[DFT-HSE06] Rh2Au3 (space group I4/mmm) (remark: doubtful): enthalpy of formation = 0.1 eV atom⁻¹